Al₃P₂As (space group Imm2) by PBEsol → lowest zone-centre optic mode frequency (negative when imaginary) 105.7 cm-1, mean clamped-ion dielectric constant 8.732
CoCuBC (space group Amm2) by PBEsol → a-axis lattice constant 2.703 Å, lattice constant b 3.278 Å, c-axis lattice parameter 7.255 Å, mass density 7.507 g/cm3, mean NN distance 1.824 Å
Al₇Cu₃Co₂Ru₂ (space group P4mm), at p = 12 GPa by LDA → DOS within ~0.4 eV of EF 0.384 states/eV per atom
AlIn₂P₃ (space group I4̄m2) by PW91 → calculated lowest direct band-gap energy E_dir 1.133 eV
TiNbCo4Al2 (space group P-4m2), -0.5% biaxial strain in the (001) plane by PBE → strain energy 0.625 meV/atom, mean biaxial stress (tension positive) -1.376 GPa
cubic perovskite rubidium niobate by LDA → calculated electronic band gap 1.5 eV
Al₃Ga₂As₅ (space group R3m) by r2SCAN+D3(BJ) → average electron effective mass 0.11 mₑ
TiZrCaSrO₆ (space group F4̄3m) by MACE-MPA-0 (machine-learned potential) → volume 13 Å³/atom